Computed values

| Formula | Space group | Case | Theory | Wavenumber of the lowest-lying q = 0 optical phonon computed with an ML potential (negative for an unstable mode) [1/cm] | Highest Γ-point phonon frequency without LO-TO splitting (machine-learning potential) [1/cm] | Minimum phonon frequency over cell-doubling q-points with a machine-learned interatomic potential (negative values denote imaginary frequencies) [1/cm] | Most negative phonon frequency (MLIP, 0 if no imaginary modes) [1/cm] | Highest phonon frequency from a machine-learned interatomic potential [1/cm] | Average vibrational frequency calculated with a machine-learned force field [1/cm] |
|---|---|---|---|---|---|---|---|---|---|
| CsErCdTe3 | Cmcm | element: Cs | a learned potential, harmonic, on a structure that the potential relaxed and DFT didn't | 31 | 174 | 17 | 0 | 177 | 91 |
| SnNb<sub>3</sub>H<sub>2</sub> | P4<sub>2</sub>/mmc | element: H | a learned potential, harmonic, on a structure that the potential relaxed and DFT didn't | 101 | 1619 | 77 | 0 | 1619 | 549 |